First-principles data

Calculations on Ga adatom on free-standing graphene with a hexavacancy (one six-membered ring missing) whose 6 rim atoms are replaced by N with r2SCAN+rVV10 (remark: not checked against measurements; leaving the opening costs more) yield an out-of-plane migration barrier through the layer from the landing site of 0.11 eV.

With PBEsol ΔSCF on r2SCAN+rVV10 geometries, we obtain for a Si atom (in SiH; bonded to H, and to 3 Ru of the surface) of reacted SiH4 (split into SiH2 (on Ru) and 2 × H (on Ru)) on O(2×2)/Ru(0001) surface with hcp-site O at 1/4 ML coverage (adsorption density 0.99 nm⁻²) (remark: not checked against measurements; other products may be lower) a XPS chemical shift of Si 2p3/2 vs. Si bonded to 4 H in SiH4(g) (adsorbate-free surface work function added) of -2.22 eV.

With B2GP-PLYP-D3(BJ)//ωB97X-D3(BJ), we obtain for the gas-phase dissociation AcOnBu → nBu + OAc (parent molecule: butyl acetate) (remark: not checked against measurements) a D_0 of 3.70 eV.

Calculations on the gas-phase reaction Hf(NEtMe)4 → Hf(NHMe)(NEtMe)3 + C2H4 with r2SCAN-D4//PBE0-D3(BJ) (remark: not checked against measurements) yield a reaction enthalpy ΔHr at T = 298 K of 80.5 kJ mol⁻¹.

With PBEsol ΔSCF on r2SCAN+rVV10 geometries, we obtain for a surface Hf atom (bonded to 7 O; 1.8 Å below the adsorbate-free surface's top heavy atom) beside reacted SiMe3(OMe) (split into C3H9Si (on O) and CH3O (on Hf)) on hydroxylated m-HfO2(-111) slab with 2.3 singly coordinated and 2.3 bridge-bonded OH groups per nm² of surface (adsorption density 0.76 nm⁻²) (remark: its lab check passed, but had no case like this; other products may be lower; less sure for a transition metal in a compound) a Hf 4f7/2 binding energy shift relative to the substrate peak of 0.16 eV.

Calculations on a Zn atom (bonded to 4 O; 3.27 Å from the defect) at an O vacancy holding one H (charge +1; as H on metal; the missing O was bonded to 2 In and 1 Ga; nearest metals Ga at 1.9 Å, In at 2.4 Å, In at 2.9 Å, Zn at 3.3 Å and Zn at 4.0 Å) in underdense amorphous InGaZnO4 of density 4.75 g/cm³ with DFT-r2SCAN (remark: not checked against measurements; a learned potential made the glass; without the cell's charged background, about 0.2 eV higher per unit of positive charge; with the core hole its sign may differ) yield a Zn 1s binding energy shift without final-state effects, relative to the Zn average in the defect-free film of 0.64 eV and an initial-state Zn 1s core-level binding energy shift relative to the same atom in the defect-free structure of 0.14 eV.

With DFT-r2SCAN, we obtain for polar orthorhombic (Pca21) HfO2 with Yb on 12.5% of the cation sites and compensating vacancies on 3.12% of the O sites (stress-free, one quasi-random Hf28Yb4O62 cell, uniform polarization reversal with the polar and spacer layers swapping roles) (remark: not checked against measurements) an energy barrier for polarization reversal of 50.5 meV per formula unit, a ΔE(reversed − initial), same dopant site occupancy of 36.5 meV per formula unit and a Ps = ΔP/2 along the c axis of 42.6 μC/cm2.

Calculations on SiClF3 on Ni/Si-terminated NiSi(111) with detailed balance with unit sticking on optB88-vdW//rev-vdW-DF2 (remark: the same calculation in rev-vdW-DF2 missed its lab check on binding energies) yield a log₁₀ of the desorption rate coefficient in s⁻¹ at 200 °C of 12.3, a log₁₀ of the desorption rate coefficient in s⁻¹ at 300 °C of 12.7 and a log₁₀ of the desorption rate coefficient in s⁻¹ at 400 °C of 13.1.

Calculations on the etch step *NH + HBr(g) → Br (on 1 Al) + *NH-H (HBr splitting its H-Br bond) on AlN(10-10) with each surface Al terminated by one F and each surface N by one H (0.93 nm² supercell) with r2SCAN+rVV10 (remark: charges from the smooth valence density) yield a q_Bader(TS) summed over the atoms from the gas of -0.21 e and a net charge of the gas-derived atoms from Bader analysis of the adsorbed product state of -0.26 e.

With r2SCAN+rVV10, we obtain for Pca21-phase Hf0.5Zr0.5O2 doped with 6.25% La and 6.25% Al (cation-site basis) and containing 3.12% compensating O vacancies (O-site basis) (no applied stress, one SQS realization with cell contents Hf14Zr14La2Al2O62) (remark: the polar phase is strongly distorted) a calculated density of 7.797 g/cm^3 and an effective polar phonon frequency of 257 cm⁻¹.

Calculations on the N_Ga defect in wurtzite GaN in P6_3mc, #186 (charge +3, spin 1/2, about Cs symmetry, nucleus: N with 4 Ga at 1.93 to 1.96 Å, 2.98 Å from the atom with the most spin, mean of 2 alike) with PBEsol on HSE06 geometries yield an isotropic part of the nitrogen-14 hyperfine tensor of 2.87 MHz, a nitrogen-14 anisotropic hyperfine parameter (A∥ − a)/2 of 3.24 MHz, a ¹⁴N nuclear quadrupole coupling constant of 0.30 MHz and a Voronoi atomic spin population ρ of 0.061 electrons.

With binary-encounter-Bethe (BEB) theory on Hartree-Fock orbitals with an ωB97M-V threshold, we obtain for gaseous Mo(EtCp)(CO)(NO) (name: carbonyl(ethylcyclopentadienyl)(nitrosyl)molybdenum) (remark: not checked against measurements; its ionization threshold is unsure; Hartree-Fock's electronic state may differ from DFT's) a total EI cross section (50 eV) of 24.3 Å², a total EI cross section (70 eV) of 26.1 Å², a total EI cross section (100 eV) of 25.8 Å², a total EI cross section (200 eV) of 20.9 Å², a total EI cross section (500 eV) of 12.5 Å² and a total EI cross section (1000 eV) of 7.65 Å².

Calculations on a Si atom (bonded to 2 H, and to 3 Mo of the surface) of intact adsorbed SiH4 on adsorbate-free Mo (110) facet (adsorption density 0.89 nm⁻²) with RPBE ΔSCF on r2SCAN+rVV10 geometries (remark: its lab check passed, but had no case like this; partly dissociated, with a bond stretched by over 18%; at best metastable, as a reacted form is lower) yield a Si 2p3/2 binding energy (referenced to the Fermi level, calibrated to one measured line) of 100.13 eV.

With CCSD(T)//ωB97X-D3(BJ), we obtain for the gas-phase electron-impact dissociative ionization AsI3 + e⁻ → I⁺ + AsI2 + 2e⁻ (remark: not checked against measurements) a minimum energy thermochemically required for the reaction at 0 K of 12.04 eV.

With r2SCAN-D4/SMD//B3LYP-D4, we obtain for the aqueous cleavage of the Si-O bond of Si(CH2NH2)(OH)2-OSiH3 (a cluster model of a low-k film or a silane's monolayer) by water (helped by H3PO4) (3 additional explicit waters, etchant concentration 1 mol/L, associative mechanism, alternative to the lowest-energy path located) (remark: this method missed its lab check) a Gibbs energy of activation at 25 °C taken as the largest increase from the reactants or any preceding minimum of 58.1 kJ mol⁻¹.

Calculations on the band of the antisymmetric Si-Cl stretch of Cl bonded to Si (one mode per cell) at the reacting site after the step SiH2Cl2(g) → SiHCl2* + H* (at the two atoms of one dimer (bare Si and bare Si)) on clean Si(001)-2×1 (2.4 nm² cell) with rev-vdW-DF2 (remark: the product may have lower forms) yield an average length of the bonds undergoing the stretching vibration of 2.071 Å.

With unimolecular rate theory on CCSD(T)//PBE0-D3(BJ), we obtain for gaseous MoF3 (partial pressure 10 Pa in 100 Pa of N2) (remark: the same calculation in ωB97M-V missed its lab check on main-group rates) a log10 of the upper limit to the total single-step unimolecular decomposition rate in s⁻¹ at 100 °C of -58.2, a log10 of the upper limit to the total single-step unimolecular decomposition rate in s⁻¹ at 200 °C of -43.2, a log10 of the upper limit to the total single-step unimolecular decomposition rate in s⁻¹ at 300 °C of -33.4 and a log10 of the upper limit to the total single-step unimolecular decomposition rate in s⁻¹ at 400 °C of -26.6.

With scalar-relativistic ωB97M-V, we obtain for an isolated Te⁰–Tl⁰ atom pair (lowest-lying state found, measured from the free-atom dissociation limit) (remark: not checked against measurements; lacks spin-orbit coupling, which matters here) a pair potential V(r) at r = 2 Å of 2.908 eV, a pair potential V(r) at r = 2.2 Å of -0.429 eV and a pair potential V(r) at r = 2.4 Å of -1.778 eV.

Calculations on an O atom (bonded to 3 In and 1 Ga; 2.59 Å from the defect) at interstitial H (charge -1; as a hydroxyl; nearest metals Ga at 2.3 Å, In at 2.5 Å, In at 2.7 Å, In at 2.7 Å and In at 2.9 Å) in amorphous InGaO_x (In/Ga = 1/1) with LAK on r2SCAN geometries (remark: such values missed their lab check; a learned potential made the glass; metals trap two of the electrons, and in HSE06 such forms are almost never as stable as charge +1) yield a nuclear quadrupole coupling constant C_Q of ¹⁷O of 4.41 MHz.

With B2GP-PLYP-D3(BJ)//ωB97X-D3(BJ), we obtain for the gas-phase dissociative ionization e⁻ + Sn(nBu)Cl3 → SnCl3 + nBu⁺ (rearranged) + 2 e⁻ (remark: not checked against measurements) a minimum energy thermochemically required for the reaction at 0 K of 9.90 eV.

Calculations on the reaction Mo(NtBu)2(NMe2)* + H2 → MoH(NtBu)(NHtBu)(NMe2)* on amorphous SiO2 with 4.1 OH per nm², carrying the product of O-H* + Mo(NtBu)2(NMe2)2 → O-Mo(NtBu)2(NMe2)* + HNMe2 (1.45 nm² cell, gas at 10 Pa) with transition-state theory on r2SCAN+rVV10 (remark: not checked against measurements; one patch of a glass that a learned potential made; the product can fall back, so it assumes a further step that takes 1 s; the slab has a lower form; with estimated vibrations) yield a log10 of the net turnover frequency in s⁻¹ at 150 °C, neglecting competing reactions of -15.6, a log10 of the net turnover frequency in s⁻¹ at 250 °C, neglecting competing reactions of -14.8, a log10 of the net turnover frequency in s⁻¹ at 350 °C, neglecting competing reactions of -14.3 and a log10 of the net turnover frequency in s⁻¹ at 450 °C, neglecting competing reactions of -13.9.

Calculations on an O atom (neighbours Zn at 1.91 Å (which has 4 O), Zn at 1.91 Å (4 O), In at 2.07 Å (6 O); H at 2.29 Å; 2.29 Å from the defect) at interstitial H (charge 0; as H on metal; nearest metals Zn at 1.8 Å, In at 2.0 Å, Zn at 2.8 Å, Zn at 2.9 Å and Zn at 3.0 Å) in amorphous InZnO_x (In/Zn = 1/5) with DFT-r2SCAN (remark: a learned potential made the glass; the structure isn't a minimum in HSE06; this form is never the stable one in HSE06) yield a l = 0 component of the spin population in the atom's PAW augmentation sphere of 0.005 electrons and an α minus β p-electron population in the atom's PAW sphere of 0.117 electrons.

Calculations on an O atom (bonded to 2 In and 2 Zn; 3.09 Å from the defect) at an O vacancy holding one H (charge -1; as H on metal; the missing O was bonded to 2 In and 1 Ga; nearest metals In at 1.9 Å, Ga at 2.1 Å, In at 2.3 Å, Zn at 2.7 Å and Zn at 3.2 Å) in amorphous multicomponent oxide with In, Ga and Zn cations in a mole ratio of 2:1:1 with HSE06 on r2SCAN geometries (remark: such values missed their lab check; a learned potential made the glass; it may ionize in a larger cell; metals trap two of the electrons, and in HSE06 such forms are almost never as stable as charge +1) yield a nuclear quadrupole coupling constant C_Q of ¹⁷O of -1.53 MHz.

Calculations on an O vacancy with added 2 H near the interface of amorphous HfO2 on amorphous InGa3Zn2O8 (2.0 Å into the amorphous HfO2 from interface 1) with DFT-HSE06 (remark: one site in one model; includes a wider rearrangement of the stack; a lower structure may be missing; not checked against measurements) yield an energy required to remove 2 H as free atoms, with the charge staying at +2 of 3.92 eV.

Calculations on a single Ru adatom on monolayer MoS2 under 1.5% of biaxial tension with r2SCAN+rVV10 yield a shortest adatom–S bond length at the saddle point of the hop with the lowest activation energy of 2.19 Å, an adatom height at the transition state of the easiest hop, relative to the clean surface's outermost atom of 1.24 Å, a net Bader charge at the saddle point of the lowest-energy hopping path of 0.47 e and an absolute Hirshfeld spin moment of the adatom at the saddle point of the easiest hop of 1.64 μ_B.

Calculations on the reactant complex of the gas-phase ligand exchange Cu(acac)2 + SiH3N(CH3)2 → Cu(N(CH3)2)(acac) + SiH3OC(CH3)(CHC(CH3)(O)) (doublet; acac: acetylacetonate) with ωB97X-D3(BJ) yield an entropy relative to the separated reactants at 298 K and 1 bar of -179.1 J/(mol K), a total Hirshfeld charge of the reactant 1 fragment of -0.01 e and a total spin population on the atoms of the first reactant of 1.00.

With DFT-PBEsol, we obtain for Er-doped wurtzite GaN with Er on 33.3% of cation sites (no applied stress, one SQS realization with cell contents Ga32Er16N48) (remark: not checked against measurements) an ε⊥(0) relative to c at fixed strain of 11.56 and a static dielectric constant along c at fixed strain of 14.63.

With DFT-r2SCAN, we obtain for substitutional Si on the Ir sublattice paired with a single Ir vacancy in IrSi in Pnma, #62 (remark: not checked against measurements; the perfect crystal would probably distort at 0 K; the crystal distorts easily, so it may depend on the cell; may not be converged with the cell's size) a complex binding energy (Ir vacancy and Si on Ir's site, > 0 is attractive) of 0.08 eV.

Calculations on the gas-phase reaction SnCl3(hfac) → SnCl3 + hfac (hfac: hexafluoroacetylacetonato) with PBE0-D3(BJ) (remark: not checked against measurements) yield an enthalpy of bond dissociation at 298 K of 283.4 kJ mol⁻¹ and a ΔrS(298 K, 1 bar) of 210 J/(mol K).

With r2SCAN-D4/SMD//B3LYP-D4, we obtain for Si–F bond breaking by HF-assisted water attack on the Si(OSiH3)2(OH)–F cluster model of fluorinated SiO2 in aqueous media (3 additional explicit water molecules, 1 M etchant, associative mechanism) (remark: this method missed its lab check; in ωB97M-V/SMD it lies below a neighboring minimum, so is no barrier from that side) a relative Gibbs energy of TS2 (hydrogen transfer, 25 °C, separated reactants as zero) of 47.5 kJ mol⁻¹.

With HSE06 on r2SCAN geometries, we obtain for an O atom (bonded to 2 In and 1 Zn at 1.93 to 2.14 Å) in amorphous multicomponent oxide with In, Ga and Zn cations in a mole ratio of 3:1:2 (defect-free, melt-quenched sample 3) (remark: such values missed their lab check; a learned potential made the glass) a nuclear quadrupole coupling constant C_Q of ¹⁷O of 3.14 MHz.

With optB88-vdW on rev-vdW-DF2 geometries, we obtain for an ordered monolayer of the alcohol C8H18O (R-OH → RO* + H*, R = octyl, H* on a surface anion) on adsorbate-free α-Al2O3(0001) (packing density 3.41 molecules/nm², 2 per supercell) (remark: this kind of calculation missed its lab check; such changes were mostly too negative; protons moved, so the layer isn't quite the equation's product; a surface atom has sunk, which raises the work function, and another form may be as low) a Φ_coated − Φ_uncoated (step in E_vac at zero band bending) of -0.41 eV.